First-principles data

According to r²SCAN+rVV10, the reaction Hf(NMe2)4 → C8H23HfN4* + H* (by C-H scission; Hf(NMe2)4 = tetrakis(dimethylamido)hafnium) at a full inhibitor layer of benzotriazole (bound by benzotriazole → C6H5N3*; 2.0 per nm²), less one molecule per cell, on clean tungsten (110) surface (A = 1.48 nm² per cell) has a Bader charge of the reacting W atom at the transition state of 0.19 e, a Bader charge of the reacting C atom at the transition state of 0.11 e and a Bader charge of the reacting H atom at the transition state of -0.17 e.